Relaxed structures from a DFT study of Ru substituting for Si at the (103)[010] symmetric tilt grain boundary in C11b WSi2

They can include metastable forms and reference structures, such as a clean host or a free molecule. Learned potentials proposed many of the starting structures, and made any amorphous part.

A slab (RuSi139W70), relaxed in r2SCAN with the first 15 atoms held:
210
Lattice="8.029 -6.1993 0 8.029 6.1993 0 0 0 39.41" pbc="T T F"
Si 8.028 -5.709 20.717
W 6.422 -3.69 20.716
W 9.634 -3.69 20.716
Si 4.816 -1.646 20.717
Si 8.028 -1.646 20.717
Si 11.24 -1.646 20.717
Si 3.211 0.49 20.717
Si 6.422 0.49 20.717
Si 9.634 0.49 20.717
Si 12.845 0.49 20.717
W 4.816 2.509 20.716
W 8.028 2.509 20.716
W 11.24 2.509 20.716
Si 6.422 4.553 20.717
Si 9.634 4.553 20.717
Si 3.218 -0.524 6.492
Si 6.429 -0.524 6.492
Si 9.641 -0.523 6.492
Si 12.852 -0.523 6.492
Si 8.035 5.676 6.492
Si 6.422 -4.509 6.583
Si 9.633 -4.509 6.584
Si 4.816 1.69 6.583
Si 8.027 1.69 6.583
Si 11.239 1.69 6.583
W 4.823 -2.547 6.665
W 8.034 -2.547 6.665
W 11.246 -2.547 6.665
W 6.428 3.652 6.665
W 9.64 3.652 6.665
W 1.608 -0.025 8.547
W 4.82 -0.025 8.547
W 8.031 -0.025 8.547
W 11.243 -0.025 8.547
W 14.454 -0.025 8.547
Si 8.032 -4.166 8.561
Si 3.215 -2.112 8.558
Si 6.427 -2.112 8.558
Si 9.638 -2.112 8.558
Si 12.85 -2.112 8.558
Si 3.215 2.033 8.561
Si 6.426 2.033 8.561
Si 9.638 2.033 8.561
Si 12.849 2.033 8.561
Si 8.032 4.088 8.558
Si 8.031 -5.802 10.569
W 6.425 -3.743 10.616
W 9.637 -3.743 10.616
Si 4.82 -1.679 10.593
Si 8.031 -1.679 10.593
Si 11.243 -1.679 10.593
Si 3.214 0.397 10.569
Si 6.426 0.397 10.569
Si 9.637 0.397 10.569
Si 12.849 0.397 10.569
W 4.82 2.456 10.616
W 8.031 2.457 10.616
W 11.243 2.457 10.616
Si 6.426 4.52 10.593
Si 9.637 4.52 10.593
Si 4.82 -3.318 12.605
Si 8.031 -3.318 12.605
Si 11.243 -3.318 12.605
W 3.214 -1.256 12.618
W 6.425 -1.256 12.618
W 9.637 -1.256 12.618
W 12.849 -1.256 12.618
Si 1.608 0.804 12.618
Si 4.819 0.804 12.618
Si 8.031 0.804 12.618
Si 11.243 0.804 12.618
Si 14.454 0.804 12.618
Si 6.426 2.881 12.605
Si 9.637 2.881 12.605
W 8.031 4.944 12.618
W 8.031 -4.962 14.644
Si 6.425 -2.901 14.648
Si 9.636 -2.901 14.648
Si 1.608 -0.821 14.626
Si 4.819 -0.821 14.626
Si 8.031 -0.821 14.626
Si 11.242 -0.821 14.626
Si 14.454 -0.821 14.626
W 3.213 1.237 14.644
W 6.425 1.238 14.644
W 9.636 1.237 14.644
W 12.848 1.238 14.644
Si 4.819 3.298 14.648
Si 8.031 3.298 14.648
Si 11.242 3.298 14.648
Si 6.425 -4.528 16.651
Si 9.636 -4.528 16.651
W 4.819 -2.467 16.665
W 8.03 -2.467 16.666
W 11.242 -2.467 16.665
Si 3.213 -0.412 16.666
Si 6.424 -0.412 16.666
Si 9.636 -0.412 16.666
Si 12.848 -0.412 16.666
Si 4.819 1.671 16.651
Si 8.03 1.671 16.651
Si 11.242 1.671 16.651
W 6.424 3.733 16.666
W 9.636 3.733 16.666
Si 8.03 5.787 16.666
Si 8.03 -4.118 18.687
Si 3.213 -2.037 18.689
Si 6.424 -2.037 18.689
Si 9.636 -2.037 18.689
Si 12.847 -2.037 18.689
W 1.607 0.02 18.678
W 4.819 0.02 18.677
W 8.03 0.02 18.678
W 11.242 0.02 18.678
W 14.453 0.02 18.678
Si 3.212 2.081 18.687
Si 6.424 2.081 18.687
Si 9.636 2.081 18.687
Si 12.847 2.081 18.687
Si 8.03 4.162 18.689
Si 8.027 -4.118 22.747
Si 3.209 -2.037 22.744
Si 6.421 -2.036 22.745
Si 9.633 -2.036 22.745
Si 12.845 -2.037 22.744
Si 3.209 2.082 22.747
Si 6.422 2.082 22.747
Si 9.633 2.082 22.746
Si 12.845 2.081 22.747
Si 8.027 4.162 22.745
W 1.601 0.021 22.756
W 4.814 0.02 22.755
W 8.026 0.02 22.756
W 11.238 0.02 22.755
W 14.451 0.02 22.756
Si 6.424 -4.524 24.785
Si 9.632 -4.524 24.785
W 4.817 -2.465 24.764
W 8.028 -2.466 24.771
W 11.238 -2.465 24.764
Si 3.207 -0.409 24.765
Si 6.423 -0.409 24.766
Si 9.632 -0.409 24.766
Si 12.848 -0.409 24.765
Si 4.818 1.676 24.784
Si 8.027 1.676 24.785
Si 11.237 1.676 24.784
W 6.423 3.735 24.766
W 9.632 3.735 24.766
Si 8.027 5.793 24.77
W 8.028 -4.951 26.807
Si 6.423 -2.896 26.789
Si 9.632 -2.896 26.789
Si 1.604 -0.821 26.808
Si 4.808 -0.812 26.792
Si 8.028 -0.815 26.808
Si 11.248 -0.812 26.792
Si 14.452 -0.821 26.808
W 3.205 1.245 26.795
W 6.418 1.24 26.793
W 9.637 1.24 26.793
W 12.85 1.245 26.795
Si 4.816 3.301 26.789
Si 8.028 3.304 26.789
Si 11.239 3.301 26.789
Si 4.818 -3.302 28.838
Si 11.238 -3.301 28.838
W 3.215 -1.242 28.788
W 6.412 -1.237 28.799
W 9.643 -1.237 28.8
W 12.84 -1.242 28.787
Si 1.604 0.815 28.823
Si 4.809 0.824 28.814
Si 8.028 0.809 28.834
Si 11.246 0.824 28.814
Si 14.452 0.816 28.823
Si 6.423 2.895 28.843
Si 9.634 2.895 28.842
W 8.028 4.95 28.801
Si 8.028 -3.284 28.884
Si 6.388 0.408 30.849
Si 9.669 0.409 30.848
W 4.807 2.471 30.849
W 11.25 2.472 30.849
Si 8.028 -5.821 30.867
W 6.412 -3.732 30.879
W 9.646 -3.733 30.878
Si 4.834 -1.677 30.863
Si 11.22 -1.679 30.865
Si 3.227 0.371 30.856
Si 12.829 0.37 30.855
W 8.029 2.487 30.892
Si 6.403 4.534 30.85
Si 9.651 4.534 30.851
Ru 8.029 -1.591 30.952
W 8.031 -0.058 32.725
W 1.629 -0.049 32.743
W 14.426 -0.048 32.743
W 4.792 -0.045 32.767
W 11.264 -0.048 32.765
Si 8.025 4.229 32.802
Si 8.033 -4.25 32.936
Si 3.192 -2.042 32.86
Si 6.381 -2.04 32.871
Si 9.664 -2.049 32.877
Si 12.856 -2.042 32.862
Si 3.227 1.99 32.934
Si 6.342 1.997 32.896
Si 9.72 1.995 32.9
Si 12.831 1.988 32.933
